Computed values

Task: estimate the GGA-PBEsol result for orthorhombic Pca2_1 ZrO2 with Y and Sc on 6.25% and 6.25% of the cation sites and compensating V_O on 3.12% of the O sites (zero stress, one Zr28Y2Sc2O62 SQS supercell, best unconstrained minimum-energy path found for switching 32 f.u.) (remark: not checked against measurements; a more distorted form of the stress-free polar phase is lower).
Answer: ferroelectric switching barrier 19.3 meV per formula unit

Q: What does optB88-vdW//rev-vdW-DF2 give for Ru(CH2CHCHCH)(CO)3/Ru(0001) (remark: the same calculation in rev-vdW-DF2 missed its lab check)?
A: The formation energy relative to Ru(s), CH4(g), H2O(g) and H2(g) is 6.21 eV.

Task: estimate the RPBE result for Al substituting for Ru at the coincidence interface of RuAl(110) with N-terminated TiN(111) (one antisite atom per 1.64 nm², matched at 13:21 surface cells, rotated by 11.3°, TiN strained by 1.7% and -1.2%) (remark: not checked against measurements; an idealized interface, with no sites tried inside the TiN).
Answer: segregation energy at the most stable site, relative to a substitutional site in bulk RuAl (negative = favorable segregation) -1.28 eV

Task: estimate the LC-ωPBE-D3(BJ)/SMD//B3LYP-D4 result for the aqueous scission of the silicon–oxygen bond in Si(OSiH3)3-OSiH3 (a molecular model for SiO2) by HF in the presence of H3O⁺ (explicit solvation by 3 extra waters, 1 molar etchant in preassociated form, associative channel) (remark: this method missed its lab check).
Answer: Gibbs free energy of association of the separated reactants into the reactant complex at 25 °C 38.5 kJ/mol, ΔG(separated reactants → TS1) for Si-F formation with 2 H transfers at 25 °C 78.0 kJ/mol, ΔG of the first intermediate (adduct) vs. separated reactants at 25 °C 74.6 kJ/mol, free energy of intermediate 2 (an adduct) with respect to the isolated reactants at 25 °C 62.2 kJ/mol and relative Gibbs energy of the post-reaction complex (25 °C, separated reactants as zero) 30.8 kJ/mol

Q: What does GGA-PBEsol give for the non-polar Pbcn phase of HfO2 with 37.5% of the cations replaced by Ti (unstressed, disorder represented by a single Hf20Ti12O64 quasirandom cell) (remark: not checked against measurements)?
A: The min(a_pc, b_pc, c_pc) is 4.779 Å, the second-longest pseudocubic lattice parameter is 5.072 Å and the longest edge of the pseudocubic cell is 5.638 Å.

Task: estimate the r2SCAN + SOC + Boltzmann transport with a constant relaxation time result for niccolite (nickel arsenide) (r2SCAN-optimized geometry) (remark: the same calculation in r2SCAN missed its lab check on Hall coefficients for a constant mean free path; the lattice has imaginary phonons at 295 K in one or more functionals; the mean Hall coefficient's sign depends on the scattering that is assumed).
Answer: ordinary low-field Hall coefficient R_H for B ∥ a at 295 K (negative for electrons) 0.633 ×10⁻¹⁰ m³/C, normal Hall coefficient at 295 K in a weak magnetic field parallel to c (negative for n-type conduction) -0.618 ×10⁻¹⁰ m³/C and ordinary ⟨R_H⟩ (295 K, B → 0, orientation average) 0.216 ×10⁻¹⁰ m³/C

Task: estimate the RPBE//rev-vdW-DF2 result for RhF2* → RhF* + F* on Al/Rh-terminated RhAl(110) (remark: further bonds break past the saddle).
Answer: activation energy from the adsorbed reactant 0.42 eV

Q: What does LAK with a full core hole on r2SCAN geometries give for an O atom (neighbours Zn at 1.97 Å (which has 4 O), Ga at 2.01 Å (6 O), In at 2.11 Å (5 O), In at 2.54 Å (5 O)) in InGaZnO4 in the amorphous phase (pristine, quenched model 5, 1 eV broadening, energies calibrated against the measured ZnO peak) (remark: such values missed their lab check; a learned potential made the glass)?
A: The O K-edge absorption onset at a cross section of 0.25 Mb is 531.69 eV, the O K-edge XAS intensity-weighted average energy (IWAE, 528–548 eV) is 538.42 eV, the energy position of peak 1 of 5 in the O K-edge X-ray absorption near-edge structure is 533.0 eV, the energy position of oxygen K-edge XANES peak 2 of 5 is 535.0 eV, the O K-edge absorption peak energy (3rd of 5 peaks) is 538.5 eV and the energy position of peak 4 of 5 in the O K-edge X-ray absorption near-edge structure is 543.6 eV.

Task: estimate the binary-encounter-Bethe (BEB) theory on Hartree-Fock orbitals with an ωB97M-V threshold result for gaseous Ru(dmbd)(CO)2 (name: dicarbonyl(2,3-dimethylbutadiene)ruthenium) (remark: not checked against measurements; Hartree-Fock's electronic state may differ from DFT's).
Answer: 50 eV total electron ionisation (EI) cross-section 22.7 Å², 70 eV total electron ionisation (EI) cross-section 24.5 Å², 100 eV total electron ionisation (EI) cross-section 24.3 Å², 200 eV total electron ionisation (EI) cross-section 19.9 Å², 500 eV total electron ionisation (EI) cross-section 11.9 Å² and 1000 eV total electron ionisation (EI) cross-section 7.31 Å²

Task: estimate the ωB97X-D3(BJ) result for gaseous TeCl(NHMe) (name: chloro(methylamido)tellurium).
Answer: ZPVE 1.523 eV, ω_min (harmonic) 89 cm^-1 and highest normal-mode frequency (harmonic) 3611 cm^-1

Task: estimate the optB88-vdW//r2SCAN+rVV10 result for the reaction [C4H12NSi]* + Mo(MeCp)(CO)2(NO) → [C4H12NSi]Mo(MeCp)(CO)(NO)* + CO (Mo(MeCp)(CO)2(NO) = dicarbonyl(methylcyclopentadienyl)(nitrosyl)molybdenum) at a full inhibitor layer of bis(dimethylamino)dimethylsilane (bound by SiMe2(NMe2)2 + H* → SiC4H12N* + C2H7N; 1.8 per nm²), less one molecule per cell, on amorphous Al2O3 with 7.2×10¹⁴ OH/cm² (1.11 nm² supercell) (remark: not checked against measurements; an unconfirmed saddle; one patch of a glass that a learned potential made; the slab has a lower form).
Answer: transition-state energy relative to the separated reactants 0.86 eV and surface reaction barrier starting from the adsorbed state 2.07 eV

Task: estimate the HSE06-D3//r2SCAN+rVV10 result for PH3 adsorbed on the clean m-HfO2(-111) surface (molecular adsorption, coverage 0.76 nm⁻²) (remark: not checked against measurements).
Answer: adsorption energy (negative if bound) -0.86 eV

Task: estimate the GGA-PBEsol result for the vacancy-mediated Si self-diffusion jump in titanium disilicide (TiSi2) [Cmcm, No. 63] (Si(4c) → Si(4c) jump between equivalent sites, d = 2.38 Å, fractional displacement (0, 0.12, 0.5), site with nearest neighbor Si at 2.38 Å) (remark: not checked against measurements).
Answer: migration energy E_m 0.27 eV

Q: What does dielectric-dependent range-separated hybrid r2SCAN give for P_S in free-standing monolayer 1T-ZrS2 (remark: a further charge may be stable)?
A: The most stable charge state for E_F at midgap is -1 e, the stable charge state, max. is 2 e and the lower limit of the stable charge-state range is -1 e.

Q: What does optB88-vdW//r2SCAN+rVV10 give for the reaction Hf(MeCp)2Me(OMe) → Hf(MeCp)2(OMe)* + Me* (Hf(MeCp)2Me(OMe) = methoxo(methyl)bis(methylcyclopentadienyl)hafnium) at a full inhibitor layer of acetylacetone (enol) (bound by Hacac → C5H7O2* + ½ H2; 2.7 per nm²) on bare W(110) (1.48 nm² cell) (remark: not checked against measurements; a higher saddle may lie on the way; from a constrained structure, not a true saddle; the inhibitors move aside, over an unknown barrier)?
A: The transition-state energy relative to the separated reactants is 1.92 eV, the surface reaction barrier starting from the adsorbed state is 2.89 eV and the inhibitor-induced shift in transition-state energy (inhibited minus uninhibited surface, each at its best site) is 4.33 eV.

Q: What does r2SCAN-D4//ωB97X-D3(BJ) give for the polar dissociation of an isolated GeBr2I molecule to GeBrI⁺ and Br⁻ by electron impact (remark: not checked against measurements)?
A: The reaction threshold energy from thermochemistry at 0 K is 7.59 eV.

Q: What does DD-PBE0 give for self-trapped holes (a peroxide at charge +2) in amorphous In-Zn oxide (In:Zn = 1:3) (on atoms within a few Å of an O site at the top of the valence band, originally bonded to Zn at 1.90 Å, Zn at 1.92 Å, Zn at 2.01 Å, Zn at 2.06 Å, Fermi level at the conduction band minimum, against the perfect film) (remark: a learned potential made the glass; not checked against measurements, and a related check on crystals missed; one site in one model)?
A: The defect formation energy, q = +2 is 3.70 eV.

Q: What does HSE give for the V_Al–V_N center in aluminum nitride (AlN) (charge -1, spin 1/2, about Cs symmetry, nucleus: Al with 4 N at 1.88 to 1.90 Å, 3.02 Å from the atom with the most spin, mean of 2 alike)?
A: The aluminum-27 nuclear quadrupole coupling eQV_zz/h is -2.22 MHz, the η_Q is 0.78, the local spin population from Voronoi analysis is 0.002 electrons, the s-orbital spin population in the atom's PAW sphere is 0.001 electrons and the net p-electron spin within the atom's projector augmented-wave sphere is 0.001 electrons.

Task: estimate the optB88-vdW//rev-vdW-DF2 result for the reaction Mo(PhEt)* → Mo(cyclo[C(CHCH3)CHCHCHCHCH])* + H* on Mo(111) (PhEt: ethylbenzene) (remark: this method puts whole depositions too far uphill).
Answer: ΔE_rxn (species adsorbed separately) -0.24 eV

Task: estimate the transition-state theory on rev-vdW-DF2//r2SCAN+rVV10 result for the reaction H* + H* → H2(g) (recombinative desorption) at neighbouring atoms of two dimers in one row (Ge-H and Ge-H) on H-terminated Ge(001)-(2×1) under +1.5% in-plane strain (2.64 nm² surface cell) (remark: r2SCAN+rVV10 missed its lab check on barriers).
Answer: lg(k/s⁻¹) at 300 °C 1.8, lg(k/s⁻¹) at 400 °C 3.5 and lg(k/s⁻¹) at 500 °C 4.8

Q: What does ωB97M-V//ωB97X-D3(BJ) give for the gas-phase dissociative ionization e⁻ + MgH(OEt) → Mg(OEt)⁺ + H + 2 e⁻ (remark: not checked against measurements)?
A: The reaction threshold energy from thermochemistry at 0 K is 10.27 eV.

Task: estimate the r2SCAN ΔSCF on r2SCAN+rVV10 geometries result for a Ru atom (in C5H5Ru; bonded to 5 C, and to 3 Si of the surface) of the adsorbed product of the step Si-H* + RuCp2 → Si-Ru(C5H5)* + CpH on Si(100)-(2×1), with one H on each dimer atom (coverage 0.85 per nm²) (remark: its lab check passed, but had no case like this; its calibration, in a metal, may not carry over; the product may have lower forms; less sure, as electrons probably drifted into a level that the hole pulls down; less sure for a transition metal in a compound).
Answer: Ru 3d5/2 XPS binding energy referred to the vacuum level of the surface before adsorption and calibrated to a single measured peak 284.86 eV

Q: What does HISS give for interstitial F in monoclinic ZrO2 [P21/c] (net spin 1 μB at charge 0 and 0 μB at charge -1, in a metastable form at charge -1) (remark: such values missed their lab check)?
A: The vertical luminescence energy for conduction-band electron capture, initial defect charge 0 is 1.92 eV and the vertical photoionisation energy for electron release from charge state -1 is 5.59 eV.

Task: estimate the PBE0-D3(BJ)//ωB97X-D3(BJ) result for SiBr4 + N2H4 → SiBr3NHNH2 + HBr (gas-phase protonolysis) (remark: the same calculation in ωB97M-V missed its lab check on activation energies).
Answer: enthalpy barrier at 298 K with respect to the free reactants on the singlet potential energy surface 27.7 kJ/mol

Q: What does r2SCAN+rVV10 give for one Xe atom in fluorine-doped silicate glass (SiOF) with 7 at% F (Si36F8O68 supercell) (diffusion bottleneck in a single cell, its center 2.28 Å from the closest atom of the guest-free glass, closest contact d(Xe–O) = 3.02 Å) (remark: not checked against measurements; the glass is a bond-switching model)?
A: The activation energy of permeability (peak of the lowest-barrier path across the glass, gas-phase reference) is 0.88 eV, the percolation barrier for diffusion through the glass, measured from the deepest site is 1.25 eV and the change in the permeation barrier due to zero-point motion is 0.01 eV.

Q: What does harmonic transition-state theory on rev-vdW-DF2 give for the reaction Ir(EtCp)(CO)2* → Ir(CO)2* + (EtCp)* on Ir(111) (remark: this method missed its lab check on barriers)?
A: The log₁₀ of the forward rate constant k_f (s⁻¹) at 200 °C is 9.1, the log₁₀ of the forward rate constant k_f (s⁻¹) at 300 °C is 9.9, the log₁₀ of the forward rate constant k_f (s⁻¹) at 400 °C is 10.4, the base-10 logarithm of the per-site reverse rate constant in s⁻¹ at 300 °C and unit coverages is 7.2 and the log10 of the reactive sticking coefficient at 300 °C is 0.0.

Task: estimate the r2SCAN-D4//ωB97X-D3(BJ) result for the gas-phase dissociative electron attachment e⁻ + MoO2Me → Mo(O)Me + O⁻ (remark: not checked against measurements).
Answer: reaction threshold energy from thermochemistry at 0 K 5.27 eV

Q: What does r2SCAN-D4//ωB97X-D3(BJ) give for the gas-phase dissociative electron attachment e⁻ + Si(NMe2)(OMe)2 → Si(NMe2)(OMe) + OCH3⁻ (remark: not checked against measurements)?
A: The reaction threshold energy from thermochemistry at 0 K is 1.41 eV.

Task: estimate the r2SCAN on r2SCAN+rVV10 geometries result for a C atom (in C7H15N2, which has no bond to the surface; bonded to 3 H and C; one of 2 alike) of reacted N,N'-dimethyl-2,4-pentanediimine (enamine) (turned into C7H15N2 (with H from the slab, with no bond to the surface)) on α-cristobalite SiO2(101) with 4.9 single silanols per nm² (coverage 0.61 per nm²) (remark: other products may be lower).
Answer: ground-state Bader charge of C 0.04 e, Bader charge of C with the core hole (hole charge included) -1.12 e, core-hole-induced increase in the adsorbate's Bader electron count (overestimates CT) 0.06 and range (max − min) of C 1s shifts over like atoms in the initial-state approximation 0.11 eV

Q: What does ωB97M-V/SMD//B3LYP-D4 give for the first intermediate in the aqueous cleavage of the Si-O bond of Si(OH)3-OAs(OH)2 (a cluster model of arsenic-doped oxide) by HF2⁻ (3 further explicit waters, etchant at 1 mol/L, associative path; at this point: adduct)?
A: The Si-O WBO (bond to leaving group) is 0.68, the IAO partial charge of the central Si is 1.88 e, the IAO-derived partial atomic charge on the O being displaced is -0.97 e and the Si–F Wiberg index for the newly created bond is 0.44.

Task: estimate the transition-state theory on HSE06-D3(BJ)//r2SCAN+rVV10 result for the reaction O-H* + HfCl4 → O-HfCl3* + HCl at a full inhibitor layer of pyridine (bound by pyridine + H* → C5H6N*; 1.4 per nm²), less one molecule per cell, on amorphous TiO2 with 4.1 OH per nm² (1.46 nm² cell, gas at 10 Pa) (remark: not checked against measurements; one patch of a glass that a learned potential made; with estimated vibrations).
Answer: log10 of the net rate per site in s⁻¹ at 150 °C, ignoring competing reactions -4.1, log10 of the net rate per site in s⁻¹ at 250 °C, ignoring competing reactions -0.8 and log10 of the net rate per site in s⁻¹ at 350 °C, ignoring competing reactions 1.4

Task: estimate the r2SCAN+rVV10 result for Y on the Hf sublattice paired with a missing O atom at the 180° ferroelectric domain wall on (100) in polar orthorhombic (Pca2₁) Hf0.5Zr0.5O2 (charge state +1, 3-fold O site, defect positions (0, 0, 0) and (0.25, -0.25, 0.25) in the cell of the nonpolar parent phase, alternating cation layers along c, tetragonal pattern and polar-layer registry preserved, 1 defect/51 Å² of wall, O atoms stay in their cation tetrahedra as the wall advances) (remark: not checked against measurements; depends on the cell's width).
Answer: domain-wall propagation barrier in the absence of the defect, at equal wall area 0.281 eV